Compound; Space group; System; Method; Remark; Result
BN; F-43m, cubic; complex of C incorporated on the B sublattice and C incorporated on the B sublattice, charge +1, spin 1/2, about Cs symmetry, nucleus: C with 3 N at 1.45 Å, part of the defect and with the most spin; HSE; -; "principal ¹³C hyperfine value (smallest in size) 142 MHz; principal ¹³C hyperfine value (middle in size) 142 MHz; principal ¹³C hyperfine value (largest in size) 377 MHz; core-polarization part of the isotropic ¹³C hyperfine coupling -95.2 MHz"
bare GaN(10-10) surface; -; ordered monolayer of the thiol C12H23F3S (R-SH → RS* + H*, R = 12,12,12-trifluorododecyl, H* on a surface anion), packing density 3.04 molecules/nm², 1 per supercell; r2SCAN+rVV10 on rev-vdW-DF2 geometries; "this kind of calculation missed its lab check; such changes were mostly too negative"; change in work function on coating (the step in the vacuum level, with no band bending) 0.72 eV
CaF2; Fm-3m, cubic; Ag in an interstitial position, best-case growth conditions for incorporation, μ_Ag = 0 eV with the elemental standard state as zero; r2SCAN with HSE06 band edges; "a lower state may be missing; not checked against measurements"; "formation energy with Fermi level at valence band top (charge +1) -1.64 eV; formation energy with Fermi level at valence band top (charge 0) 5.79 eV; formation energy with Fermi level in mid gap 3.08 eV"
gaseous WO2Cl; -; name: chlorodioxotungsten; binary-encounter-Bethe (BEB) theory on G0W0 levels//ωB97X-D3(BJ); not checked against measurements; "electron-impact ionization rate coefficient (Maxwellian electrons, kT = 2 eV) 1.5e-16 m³/s; electron-impact ionization rate coefficient (Maxwellian electrons, kT = 3 eV) 1.5e-15 m³/s; electron-impact ionization rate coefficient (Maxwellian electrons, kT = 5 eV) 1.2e-14 m³/s; electron-impact ionization rate coefficient (Maxwellian electrons, kT = 10 eV) 6.7e-14 m³/s"
pristine anatase TiO2(101); -; Si atom (bonded to 3 H and N) of intact adsorbed SiH3(NiPr2), 0.86 nm⁻² coverage; r2SCAN ΔSCF on r2SCAN+rVV10 geometries; not checked against measurements; "core-level Si 2p3/2 binding-energy shift (relative to Si bonded to 3 H and N in gaseous SiH3(NiPr2)) -0.14 eV; initial-state part of the Si 2p3/2 shift (relative to Si bonded to 3 H and N in gaseous SiH3(NiPr2)) 1.06 eV; final-state (screening) part of the Si 2p3/2 shift (relative to Si bonded to 3 H and N in gaseous SiH3(NiPr2)) -1.20 eV"
H2S-covered zinc-blende ZnS(110) (one molecule per topmost Zn, degree of dissociation into SH and H equal to 1/3); -; "band of the S-H stretch of weakly hydrogen-bonded SH2 bonded to Zn (the higher in wavenumber of 2 such; one mode per cell) at the reacting site before the step S-H* + HfCl4 → S-HfCl3* + HCl, 1.2 nm² surface cell"; r2SCAN+rVV10; not checked against measurements; infrared intensity (per cell, field normal to the surface) 0.4 km/mol
hydroxylated (0001) surface of α-Al2O3 at a bridging OH coverage of 15.3 nm⁻²; -; "band of the rock of CH2 bonded to C and Ru (mixed with the twist of CH2 bonded to C and Ru; rock of CH3 bonded to C; the highest in wavenumber of 3 such; one mode per cell) at the reacting site after the step Ru(dmbd)(CO)3 → Ru(dmbd)(CO)2* + CO (dmbd = 2,3-dimethylbutadiene), 1.4 nm² surface cell"; r2SCAN+rVV10; the product may have lower forms; share of the named motion in the band 24 %
amorphous In-Ga-Zn oxide (In:Ga:Zn = 4:2:3); -; metal with a share of the trapped electrons at an O vacancy (charge 0); r²SCAN; "such values missed their lab check; a learned potential made the glass; some sites may ionize in a larger cell"; "size of the quadrupole coupling C_Q of ⁷¹Ga (mean over 11 sites where that is Ga) 17.6 MHz; size of the quadrupole coupling C_Q of ⁷¹Ga (lowest of 11 sites where that is Ga) 10.0 MHz; size of the quadrupole coupling C_Q of ⁷¹Ga (highest of 11 sites where that is Ga) 25.4 MHz; scatter (1σ) of the size of the quadrupole coupling C_Q of ⁷¹Ga (over 11 sites where that is Ga) 6.0 MHz"
oxygen vacancy with incorporated nitrogen near the interface between amorphous SiO2 and the amorphous InGaZnO4 beneath it; -; within non-crystalline InGaZnO4, 1.2 Å from interface no. 2; HSE; "one site in one model; includes a wider rearrangement of the stack; a lower structure may be missing; an unsure charge correction; not checked against measurements"; "passivation reaction energy (negative if exothermic) exchanging atoms with N2 molecules (Fermi level at mid-gap of amorphous InGaZnO4) 0.55 eV; passivation reaction energy (negative if exothermic) from NH3, releasing 3/2 H2 (Fermi level at mid-gap of amorphous InGaZnO4) 1.66 eV"
Cl/Ru(0001) at a coverage of 7.9 atoms/nm²; -; recoil ejection of RuCl from the surface, kick along the outward normal to the group fragment of 1 Ru and 1 Cl as a whole with ligands that it shared with its neighbours, which has 9 Ru-Ru, 2 Ru-Cl and 2 Cl-Ru bonds to the surface and whose Ru lies 2.09 Å below the highest atom, 0.76 nm² cell at 0 K, one trajectory after a recoil of 10.08 eV; r2SCAN molecular dynamics; -; "magnetic moment within the fragment of 1 Ru and 1 Cl's atomic spheres (at 14.89 fs) 0.00 μB; magnetic moment within the fragment of 1 Ru and 1 Cl's atomic spheres (at 29.95 fs) 0.00 μB; magnetic moment within the fragment of 1 Ru and 1 Cl's atomic spheres (at 46.34 fs) 0.97 μB; magnetic moment within the fragment of 1 Ru and 1 Cl's atomic spheres (at 64.26 fs) 2.87 μB; magnetic moment within the fragment of 1 Ru and 1 Cl's atomic spheres (at 82.29 fs) 3.25 μB; magnetic moment within the fragment of 1 Ru and 1 Cl's atomic spheres (at 105.19 fs) 3.39 μB"
lanthanum-doped HfO2, antipolar orthorhombic phase (Pbca), 6.25% of cation sites doped, 1.56% of oxygen sites vacant as compensation; -; in-plane cell vectors of the polar phase's (111) plane scaled by +3% biaxial strain, own orientation of lowest energy, one special quasi-random Hf30La2O63 cell; DFT-LDA; not checked against measurements; "shortest edge of the pseudocubic cell 5.073 Å; middle edge of the pseudocubic cell 5.082 Å; longest edge of the pseudocubic cell 5.255 Å"
orthorhombic (Pca2_1) ZrO2(001) ferroelectric capacitor with Ti-terminated TiN(111) electrodes at zero bias; -; 8 cation planes thick, rock-salt TiN strained to fit the film, abrupt single-domain model, polarization counted from cubic fluorite, with 1/2 O removed and 1/2 F added for each outermost cation at its top interface, polarized toward the top interface; RPBE on r2SCAN+rVV10 geometries; "not checked against measurements; includes any change in the interface's reconstruction"; energy change from the stoichiometric interface (relative to O2 and F2 at 0 K, uncorrected) 0.30 eV per O replaced